4H-silicon carbide, B–B complex (B_C–B_Si), 4H polytype, charge -1, spin 1/2, on the hexagonal site of Si and the quasi-cubic site of C, about Cs symmetry, nucleus: C with 1 B at 1.70 Å and 3 Si at 1.89 to 1.91 Å, 2.94 Å from the atom with the most spin by HSE06 => smallest-magnitude principal component of the carbon-13 HFC tensor 5.87 MHz, intermediate-magnitude principal value of the ¹³C hyperfine tensor 7.08 MHz, principal ¹³C hyperfine coupling constant of largest magnitude 19.8 MHz, core polarisation term of the ¹³C isotropic HFCC -4.03 MHz
gaseous Rh(EtCp)(CO), name: carbonyl(ethylcyclopentadienyl)rhodium by binary-encounter-Bethe (BEB) theory on Hartree-Fock orbitals with an ωB97M-V threshold (remark: not checked against measurements; Hartree-Fock's electronic state may differ from DFT's; a ground state's spin is unsure) => electron-impact TICS at 50 eV 22.3 Å², electron-impact TICS at 70 eV 23.9 Å², electron-impact TICS at 100 eV 23.6 Å², electron-impact TICS at 200 eV 19.1 Å², electron-impact TICS at 500 eV 11.5 Å², electron-impact TICS at 1000 eV 7.00 Å²
Si substituting for Ni at the Σ9 (221)[11̄0] symmetric tilt grain boundary in CsCl-type NiAl, replacing the most tightly squeezed nickel atom, one solute atom for every 0.74 nm² by r2SCAN (remark: not checked against measurements) => solute binding energy relative to a substitutional site in bulk NiAl, negative if bound -1.71 eV
CH₃CHCH₃ adsorbate on a Si/Ti-terminated (131) slab of C54-type TiSi₂ (bulk axes a < b < c) by optB88-vdW//rev-vdW-DF2 (remark: the same calculation in rev-vdW-DF2 missed its lab check) => formation energy w.r.t. CH₄(g) + H₂(g) 1.13 eV
bare Cu(111), C atom (in C3H7Cl2Si; bonded to 3 H and C) of reacted Si(nPr)Cl3 (split into C3H7Cl2Si (on Cu) and Cl (on Cu)), coverage 1.14 per nm² by PBEsol ΔSCF on r2SCAN+rVV10 geometries (remark: not checked against measurements; other products may be lower; the hole is probably overscreened in this small cell; a charge-transfer final state, so the main line may lie higher) => core-level C 1s binding-energy shift (relative to C bonded to 3 H and C in gaseous Si(nPr)Cl3, after adding the adsorbate-free surface's work function) -1.43 eV
bare GaN(10-10), surface N atom (bonded to H and 3 Ga; level with the adsorbate-free surface's top heavy atom) beside reacted EtSH (split into C2H5S (on Ga) and H (on N)), coverage 1.01 per nm² by PBEsol ΔSCF on r2SCAN+rVV10 geometries (remark: its lab check passed, but had no case like this; other products may be lower) => N 1s core-electron binding energy (CEBE) from the adsorbate-free substrate's vacuum level on a scale anchored to one measured line 402.72 eV, N 1s binding energy shift relative to the substrate peak 0.64 eV
gas-phase dissociative electron attachment e⁻ + SnH2(NCMe) → SnH2⁻ + MeCN, NCMe: acetonitrile by B2GP-PLYP-D3(BJ)//ωB97X-D3(BJ) (remark: not checked against measurements) => thermochemical threshold at 0 K -0.49 eV
dizirconium silicide (I4/mcm, tetragonal), Si vacancy by r2SCAN + defect scattering theory (remark: not checked against measurements) => isotropic average of the dilute-limit defect resistivity per at.% 15.4 μΩ cm per at.%, specific residual resistivity along the a axis (dilute limit) 19.2 μΩ cm per at.%, specific residual resistivity along the c axis (dilute limit) 7.84 μΩ cm per at.%
gas-phase reaction e + SnF₂ → SnF + F⁺ + 2e by B2GP-PLYP-D3(BJ)//ωB97X-D3(BJ) (remark: not checked against measurements) => thermochemical threshold at 0 K 22.58 eV
gaseous IrMeCl, name: chloro(methyl)iridium by ωB97M-V//ωB97X-D3(BJ) (remark: a ground state's spin is unsure) => spin multiplicity of the lowest electronic state 2
Ru(0001) slab with H adatoms in threefold fcc sites at full monolayer coverage, O atom (in C3H2CoNO4; bonded to C; one of 3 alike) of reacted Co(CO)3(NO) (turned into C3HCoNO4 (with H from the slab, on H and Ru)), 0.99 nm⁻² coverage by RPBE ΔSCF on r2SCAN+rVV10 geometries (remark: its lab check passed, but had no case like this; other products may be lower; a charge-transfer final state, so the main line may lie higher) => O 1s binding energy (referenced to the Fermi level, calibrated to one measured line) 533.04 eV
amorphous InGaZnO4, Ga atom (bonded to 4 O; 3.41 Å from the defect) at an O vacancy (charge +2; the missing O was bonded to 1 In, 1 Ga and 1 Zn; nearest metals Zn at 2.0 Å, Ga at 2.3 Å, In at 2.5 Å, Ga at 3.1 Å and Ga at 3.3 Å) by r2SCAN (remark: such values missed their lab check; a learned potential made the glass) => quadrupole interaction constant C_Q of the ⁷¹Ga nucleus 17.6 MHz, electric-field-gradient (EFG) asymmetry η 0.42
one Sc atom adsorbed on free-standing monolayer graphene with a pentagon-heptagon grain boundary of tilt angle 21.8° by rev-vdW-DF2 on r2SCAN+rVV10 geometries (remark: the same calculation in r2SCAN+rVV10 missed its lab check) => binding strength at the deepest site, measured from the isolated atom (positive if bound) 2.59 eV, saddle-point energy for passing through, measured from the free-atom limit 3.08 eV, ΔE at the most stable site, relative to an adatom on the defect-free sheet -1.04 eV, transition-state energy for passing through the sheet, relative to an adatom on the pristine sheet 4.63 eV
RuCp2 adsorbed on Si(110), with one H on each top Si atom, coverage 0.80 per nm², intact by ωB97M-V//r2SCAN+rVV10 (remark: not checked against measurements) => adsorption energy, defined as E(adsorbate/surface) − E(surface) − E(free adsorbate) -0.49 eV
a-InZnO (In:Zn = 5:1), Zn atom (bonded to 4 O at 1.93 to 2.03 Å), defect-free, melt-quenched sample 1 by r2SCAN (remark: such values missed their lab check; a learned potential made the glass) => ⁶⁷Zn NMR quadrupolar coupling parameter C_Q 21.8 MHz, electric-field-gradient (EFG) asymmetry η 0.65
α-cristobalite SiO2(101) with 4.9 single silanols per nm², reaction O-InMe2* + O3 → O-InMe(CH2-OOOH)* (oxidant's insertion; following O-H* + InMe3 → O-InMe2* + CH4; the grafted In is bonded to one O and one OH of the surface), 1.63 nm² cell by transition-state theory on HSE06-D3(BJ)//r2SCAN+rVV10 (remark: not checked against measurements; an electron probably moves on adsorption; one determinant describes ozone poorly; the surface has already gained unpaired spins) => log10(k/s⁻¹) from the adsorbed state at 100 °C 1.5, log10(k/s⁻¹) from the adsorbed state at 200 °C 3.9, log10(k/s⁻¹) from the adsorbed state at 300 °C 5.5, log10(k/s⁻¹) from the adsorbed state at 400 °C 6.6
Ia-3 In₂O₃ with 4.8×10²⁰ Al atoms/cm³ occupying 1.56% of the In positions, charge-neutral periodic doping, site bonded to 6 oxygen atoms, cell fixed to the undoped r2SCAN lattice, dopant site symmetry -3, no spin-orbit interaction by r2SCAN (remark: not checked against measurements; another form is close in energy, and other methods may prefer it) => theoretical energy gap between the highest occupied and lowest unoccupied bands of the doped cell on the k-point mesh 1.625 eV
hydroxylated wurtzite ZnO(0001), with 5.6 bridging OH per nm², Cl atom (in AlCl2; bonded to Al, and to Zn of the surface) of the adsorbed product of the step O-H* + AlCl3 → O-AlCl2* + HCl, coverage 0.92 per nm² by PBEsol ΔSCF on r2SCAN+rVV10 geometries (remark: not checked against measurements; the slab has an unscreened polarization field; the product may have lower forms) => Cl 2p3/2 BE shift (reference: Cl attached to Al in AlCl₃ vapor) -3.80 eV
single water molecule incorporated molecularly or as two hydroxyl groups in amorphous indium gallium zinc oxide (In:Ga:Zn = 1:4:1), at a site beside a void where it rests at charge 0 as two hydroxyls, with O bonded to In at 2.10 Å, In at 2.20 Å, and O bonded to Zn at 1.97 Å, In at 2.16 Å by HSE06 (relaxed in HSE06) (remark: a learned potential made the glass; not checked against measurements, and a related check on crystals missed; one site in one model) => relative energy of the two-OH form (intact molecule taken as zero) -0.45 eV
decomposition NH₂* → NH* + H* over MnP-structured RhSi (011), Si termination, axes b < a < c by optB88-vdW//rev-vdW-DF2 (remark: the same calculation in rev-vdW-DF2 missed its lab check) => activation energy from the adsorbed reactant 1.88 eV
amorphous Ga-Zn oxide (Ga:Zn = 1:2), Ga atom (bonded to 4 O at 1.81 to 1.93 Å), defect-free, quenched sample 1 by r2SCAN with semicore states (remark: such values missed their lab check; a learned potential made the glass) => quadrupole interaction constant C_Q of the ⁷¹Ga nucleus 24.0 MHz
a-InGaZnO (In:Ga:Zn = 1:2:1), Zn atom (bonded to 4 O; 3.06 Å from the defect) at interstitial H (charge -1; as H on metal; nearest metals In at 1.8 Å, Ga at 2.2 Å, Ga at 2.7 Å, Zn at 3.1 Å and In at 3.1 Å) by r2SCAN (remark: not checked against measurements; a learned potential made the glass; usually not the lowest form at this charge; without the cell's charged background, about 0.2 eV higher per unit of positive charge; with the core hole its sign may differ) => initial-state Zn 1s core-level shift (CLS) from the mean Zn binding energy in the defect-free film 0.28 eV, ΔEB(Zn 1s, initial state) with respect to the same site in the defect-free cell -0.05 eV
2H-WSe2 (P63/mmc), N on Se's site, 2H polytype, at the measured lattice, charge -1, atom: Se with 3 W at 2.54 Å and 1 N at 2.85 Å, 2.9 Å from the defect by r2SCAN => ground-state Bader charge of Se -0.54 e, Se Bader charge variation ΔQ with respect to the perfect lattice 0.01 e
formation of [NbO(C₃H₂O₄)(OH)(H₂O)₂] from [NbO(OH)₃(H₂O)₂] and C₃H₄O₄ in aqueous solution with release of 2 H₂O, ligand, in any protonation state: malonate by PBE0-D3(BJ)/SMD//B3LYP-D4 with no outer waters (remark: not checked against measurements, and ωB97M-V/SMD's mean absolute error on binding constants is 8.1 log units) => log K at 25 °C 4.6